Computed values

Within SOGGA11, Tl4O4Cl2IBr [Fmm2, no. 42] is found to have an average electron effective mass of 0.32 m_0.
Within PBEsol, TaIrGe [F-43m, no. 216] is found to have an average electron effective mass of 0.27 m_0.
Within r2SCAN, Ca2CdZn2Te5 [I-4m2, no. 119] is found to have an average electron effective mass of 0.19 m_0.
Within PBEsol, MgPb2SnTe4 [C2/m] is found to have an average electron effective mass of 0.19 m_0.